Computed values

| formula | space group | theory | result |
|---|---|---|---|
| Cd2TeS | Pmc21 | HSE06 | computed VBM–CBM gap 1.0 eV |
| Ba4CsGe3 (102) | I4/mcm, No. 140 | r²SCAN+rVV10 | electron work function 2.4 eV |
| Rb3Ca2F7 | I4/mmm | HSE06 | computed VBM–CBM gap 8.3 eV |
| WTeO6 | R-3, No. 148 | r²SCAN | net magnetization 0.0 μB/atom |